Simulation summary

The reaction O-[C4H11Si]* + MoCl5 → O-MoCl4* + [C4H11Si]Cl at a full inhibitor layer of butylsilane (bound by SiH3(nBu) + H* → SiC4H11* + H2; 2.7 per nm²) on amorphous Al2O3 with 7.2 OH per 100 Å² of surface (surface cell area 1.11 nm², p = 10 Pa) was studied in transition-state theory on optB88-vdW//r²SCAN+rVV10 (remark: not checked against measurements; an unconfirmed saddle; one patch of a glass that a learned potential made; the slab has a lower form; with estimated vibrations), where its activation energy for reaction out of the adsorbed state from the Arrhenius equation at 400 °C equals 0.72 eV, its log10 of the first-order rate constant for reaction of the adsorbed species, in s⁻¹, at 400 °C equals 7.8, its decadic logarithm of the reverse reaction rate constant, k in s⁻¹, at 400 °C equals 8.2 and its log10 of the fraction of impinging molecules that react at 400 °C equals -2.9.
The reaction CH3O3S* + H2 → MeSO3H + H* at a full inhibitor layer of methanesulfonic acid (bound by MeSO3H + NH2* → CH3SO3* + NH3; 3.4 per nm²) on amorphous Si3N4 film surface with NH2 and NH site densities of 4.3 and 4.3 nm⁻², respectively (surface cell area 1.16 nm², p = 10 Pa) was studied in transition-state theory on rev-vdW-DF2//r²SCAN+rVV10 (remark: r2SCAN+rVV10 missed its lab check on layers' densities and losses; its edge-sharing tetrahedra may be unusually reactive; one patch of a glass that a learned potential made; the slab has a lower form), where its activation energy for reaction out of the adsorbed state from the Arrhenius equation at 250 °C equals 2.10 eV, its log10 of the first-order rate constant for reaction of the adsorbed species, in s⁻¹, at 250 °C equals -10.6, its decadic logarithm of the reverse reaction rate constant, k in s⁻¹, at 250 °C equals 0.8, its E_A (Arrhenius) for volatile product desorption at 250 °C equals 0.49 eV, its log10 of the desorption rate constant of the gaseous product in s⁻¹ at 250 °C equals 11.3 and its log10 of the fraction of impinging molecules that react at 250 °C equals -23.4.
The reaction O-H* + MoCl5 → O-MoCl4* + HCl at a full inhibitor layer of butyl(dimethylamino)dimethylsilane (bound by SiMe2(nBu)(NMe2) + H* → SiC6H15* + C2H7N; 2.1 per nm²), less one molecule per cell, on amorphous SiO2 with 4.1 OH per nm² (1.45 nm² cell, gas at 10 Pa) was studied in transition-state theory on HSE06-D3(BJ)//r²SCAN+rVV10 (remark: not checked against measurements; one patch of a glass that a learned potential made; the slab has a lower form; with estimated vibrations), where its activation energy for reaction out of the adsorbed state from the Arrhenius equation at 400 °C equals 0.66 eV, its log10 of the first-order rate constant for reaction of the adsorbed species, in s⁻¹, at 400 °C equals 6.7, its decadic logarithm of the reverse reaction rate constant, k in s⁻¹, at 400 °C equals 5.6, its E_A (Arrhenius) for volatile product desorption at 400 °C equals 0.26 eV, its log10 of the desorption rate constant of the gaseous product in s⁻¹ at 400 °C equals 12.4 and its log10 of the fraction of impinging molecules that react at 400 °C equals -4.4.
Within transition-state theory on optB88-vdW//r²SCAN+rVV10, the reaction Ru(EtCp)2 → C14H17Ru* + H* (by C-H scission; Ru(EtCp)2 = bis(ethylcyclopentadienyl)ruthenium) at a full inhibitor layer of HCOOH (bound by HCOOH → CHO2* + ½ H2; 7.6 per nm²) on clean ruthenium (0001) surface (surface cell area 1.57 nm², p = 10 Pa) (remark: not checked against measurements; from a constrained structure, not a true saddle; with estimated vibrations) is found to have an activation energy for reaction out of the adsorbed state from the Arrhenius equation at 250 °C of 3.29 eV, a log10 of the first-order rate constant for reaction of the adsorbed species, in s⁻¹, at 250 °C of -18.8 and a log10 of the fraction of impinging molecules that react at 250 °C of -28.1.
Within transition-state theory on r²SCAN+rVV10, the reaction HfCp(NMe2)3 → C11H22HfN3* + H* (by C-H scission; HfCp(NMe2)3 = (cyclopentadienyl)tris(dimethylamido)hafnium) at a full inhibitor layer of methanesulfonic acid (bound by MeSO3H → CH3SO3* + ½ H2; 6.1 per nm²) on clean tungsten (110) surface (surface cell area 1.48 nm², p = 10 Pa) (remark: not checked against measurements; an inhibitor lifts off the surface, over an unknown barrier; an unconfirmed saddle; includes a rearrangement of the surface; the inhibitors move aside, over an unknown barrier; with estimated vibrations) is found to have an activation energy for reaction out of the adsorbed state from the Arrhenius equation at 250 °C of 1.35 eV, a log10 of the prefactor of the reaction from the adsorbed state in s⁻¹ at 250 °C of 8.2, a log10 of the first-order rate constant for reaction of the adsorbed species, in s⁻¹, at 250 °C of -4.8 and a log10 of the fraction of impinging molecules that react at 250 °C of -16.8.
Within transition-state theory on optB88-vdW//r²SCAN+rVV10, the reaction O-H* + Hf(NMe2)4 → O-Hf(NMe2)3* + HNMe2 (Hf(NMe2)4 = tetrakis(dimethylamido)hafnium) at a full inhibitor layer of chlorotrimethylsilane (bound by SiMe3Cl + H* → SiC3H9* + HCl; 2.5 per nm²) on amorphous HfO2 with 6.7 OH per nm² (1.19 nm² cell, gas at 10 Pa) (remark: not checked against measurements; a surface atom is drawn up, over an unknown barrier; from a constrained structure, not a true saddle; one patch of a glass that a learned potential made; the true top may be higher; with estimated vibrations) is found to have an activation energy for reaction out of the adsorbed state from the Arrhenius equation at 250 °C of 1.51 eV, a log10 of the first-order rate constant for reaction of the adsorbed species, in s⁻¹, at 250 °C of -4.7, a decadic logarithm of the reverse reaction rate constant, k in s⁻¹, at 250 °C of 4.4 and a log10 of the fraction of impinging molecules that react at 250 °C of -13.4.